Computed values

HSE06 hybrid DFT predicts that monoclinic ordered AgGaS0.5Se1.5 (100) (C2, #5) (16.3 Å slab) has a mean nearest-neighbour (NN) spacing of 2.386 Å, an extent of the slab's atomic coordinates along the surface normal of 16.82 Å and a minimum atomic pair distance r_min of 2.256 Å. r2SCAN meta-GGA predicts that tetragonal HfCo2B2 (100) (I4/mmm, #139) (6.8 Å slab) has a mean nearest-neighbour (NN) spacing of 2.065 Å, an extent of the slab's atomic coordinates along the surface normal of 5.172 Å and a minimum atomic pair distance r_min of 1.774 Å. DFT (PBEsol) gives a (010) slab of La5FeAg2 (~12 Å thick, indexed on the ordered crystal's axes, outermost La replaced by Ce) a mean nearest-neighbour (NN) spacing of 2.735 Å and a distance between the outermost atomic planes of 10.25 Å. r2SCAN meta-GGA gives tetragonal SrMgAg5 (100) (I-4m2, #119) (3.6 Å slab) a mean nearest-neighbour (NN) spacing of 2.824 Å, an extent of the slab's atomic coordinates along the surface normal of 2.740 Å and a minimum atomic pair distance r_min of 2.724 Å. r2SCAN+D3(BJ) gives a sheet of Ga2TeSe (P3m1) (3 layers) a mean nearest-neighbour (NN) spacing of 2.497 Å, a distance between the outermost atomic planes of 21.32 Å and a mean interlayer distance of 8.241 Å. HSE06 hybrid DFT gives orthorhombic Lu2S2Te (010) (Immm, #71) (7.8 Å slab) a mean nearest-neighbour (NN) spacing of 2.689 Å, an extent of the slab's atomic coordinates along the surface normal of 6.476 Å and a minimum atomic pair distance r_min of 2.557 Å. r2SCAN meta-GGA gives D024 TiNi3 (0001) (14.4 Å slab) a mean nearest-neighbour (NN) spacing of 2.464 Å, an extent of the slab's atomic coordinates along the surface normal of 12.31 Å and a minimum atomic pair distance r_min of 2.422 Å. DFT (PBEsol) gives hexagonal MgSn5 (10-10) (P-62m, #189) (4.9 Å slab) a mean nearest-neighbour (NN) spacing of 3.057 Å, an extent of the slab's atomic coordinates along the surface normal of 3.016 Å and a minimum atomic pair distance r_min of 2.998 Å. r2SCAN meta-GGA gives hexagonal ThPtIn (10-10) (P-62m, #189) (13.0 Å slab) a mean nearest-neighbour (NN) spacing of 2.877 Å, an extent of the slab's atomic coordinates along the surface normal of 11.56 Å and a minimum atomic pair distance r_min of 2.763 Å. HSE06 hybrid DFT predicts that orthorhombic distrontium stannate (110) (Cmce, #64) (13.0 Å slab) has a mean nearest-neighbour (NN) spacing of 2.133 Å, an extent of the slab's atomic coordinates along the surface normal of 12.27 Å and a minimum atomic pair distance r_min of 1.950 Å. r2SCAN meta-GGA predicts that the (10-10) surface of kotulskite (PdTe) (P63/mmc) (3.6 Å film) has a mean nearest-neighbour (NN) spacing of 2.709 Å, an extent of the slab's atomic coordinates along the surface normal of 1.900 Å and a minimum atomic pair distance r_min of 2.709 Å. r2SCAN meta-GGA gives the (110) surface of Zr2NbBi (P4/mmm) (12.9 Å film) a mean nearest-neighbour (NN) spacing of 2.958 Å, an extent of the slab's atomic coordinates along the surface normal of 11.36 Å and a minimum atomic pair distance r_min of 2.848 Å.